Calculations on a Ga atom (bonded to 4 O at 1.82 to 1.86 Å) in InGaZnO<sub>4</sub> in a low-density amorphous state at 5.53 g/cm³ (melt-quench model no. 3, without defects) with LAK on r2SCAN geometries (remark: such values missed their lab check; a learned potential made the glass) yield a nuclear quadrupole coupling constant C_Q of ⁷¹Ga of 22.0 MHz. Calculations on a Ga atom (bonded to 5 O; to 4 O without the defect; 1.83 Å from the defect) at an O vacancy (charge +2; the missing O was bonded to 3 Ga; nearest metals Ga at 1.8 Å, Ga at 2.2 Å, Ga at 2.4 Å, Ga at 2.4 Å and Ga at 3.2 Å) in Ga<sub>2</sub>O<sub>3</sub> with an amorphous structure with HSE06 on r2SCAN geometries (remark: such values missed their lab check; a learned potential made the glass; includes a lasting rearrangement of the glass) yield a nuclear quadrupole coupling constant C_Q of ⁷¹Ga of -6.4 MHz.